First-principles data

Crystal  Case  Theory  Remark  ΔΔE_ads vs. clean surface (positive = weaker binding) [eV]
adsorbed CFO on Ru(0001) with preadsorbed O at 9.8 atoms/nm²  1.02 nm² cell  r²SCAN+rVV10//rev-vdW-DF2  the same calculation in rev-vdW-DF2 missed its lab check on clean surfaces; an adsorbed state may be short-lived  0.55